First-principles data

Compound  Space group  Case  Method  Remark  Formation energy from the elements [eV atom⁻¹]  measured
Y6Ga2Al  P-62m  -  r2SCAN+SOC  -  -0.43  -
Zr3Ni4BiAsSb2  I222  -  SevenNet-0 (machine-learned potential)  -  -0.58  -
Sr2OTe  Cmcm  -  PBEsol  -  -2.20  -
Mg2MnI4Br2  C2/m  -  rVV10  -  -1.28  -
Ta2NbRu  Fm-3m  -  PBEsol  -  -0.27  -
SnPt3S4Se4  Cm  ultrathin sheet, 1 ML  rVV10  -  -0.30  -
ordered MgIn0.75Ga0.25  P4/mmm  -  HSE06  doubtful: it includes the strain energy of another functional's geometry  -0.12  -
CdZn2Te3  Imm2  -  r2SCAN+D4  -  -0.54  -
ordered Mo0.75W0.25Pt2  Immm  -  PET-OMat-S (machine-learned potential)  -  -0.20  -
GdSbO4  P2/c  -  r2SCAN  -  -2.54  -
V4SnC2Se  P-6m2  -  PBEsol  -  -0.55  -
CaLaCo4As4  P4/mmm  -  PET-OMat-S (machine-learned potential)  -  -0.67  -
Zr6O3N  R3  -  PBEsol  -  -2.11  -
Hf4Ti4NiPd3  Pm  -  PBEsol  -  -0.38  -
Y5SbBi4  Immm  -  r2SCAN  -  -1.20  -
TiVW  P4/nmm  -  PET-OMAD-S (machine-learned potential)  -  0.00  -
VNi2Zn  P4/mmm  -  r2SCAN  -  -0.22  -
BaAlSiF  P4/nmm  -  PET-MAD-S 1.6 (machine-learned potential)  -  -1.83  -
TaMoSe3Te  Cm  -  rVV10  -  -0.55  -
SrCaZrPbO6  R3  -  SevenNet-l3i5 (machine-learned potential)  -  -2.48  -
Nb4Sn3  I4/mmm  -  PBEsol  -  -0.19  -
ordered La2Cu3Zn0.5Cd0.5Sn4  I-42m  -  WC  -  -0.49  -
Sn2Si2CGe3  Cmm2  -  rMS-RPBEl  doubtful: it includes the strain energy of another functional's geometry  0.27  -
MgSc4Ag5  P4/mmm  -  r2SCAN  -  -0.27  -
Hf4CuGa  P4/mcc  -  optB88-vdW  doubtful: it includes the strain energy of another functional's geometry  -0.28  -
ordered In0.4Al0.6As  Cm  -  PBEsol  -  -0.33  -
pyrite-type PbO2  -  -  LDA  doubtful: it includes the strain energy of another functional's geometry  -1.17  PbO2 (β, P42/mnm): formation enthalpy = -66.12 kcal/mol (298 K)
NiPdIr4Si4  C2/m  -  LDA  doubtful: it includes the strain energy of another functional's geometry  -0.55  -
ordered Cd0.5Hg0.5Te  Pmn2_1  -  MS-PBEl  -  -0.30  -
CsRbMn2Br6  P-6m2  -  WC  not the ground state  -1.49  -
RuIrNi2Al4  R-3m  -  r2SCAN  -  -0.77  -
MnNi4Ge6  I-42m  -  MACE-MPA-0 (machine-learned potential)  -  -0.13  -